Calculated properties

Compound & Method & Remark & E_seg relative to the same defect in bulk RhAl (negative = bound) [eV] \\
\hline
diffusion of the pair of substitutional Ru and a vacancy on Al sites along the Σ3 (111)[1-10] symmetric tilt grain boundary in CsCl-type RhAl & RPBE & not checked against measurements; the defect's lowest form includes an antisite, and might come apart; not relaxed in its magnetic state & -1.34 \\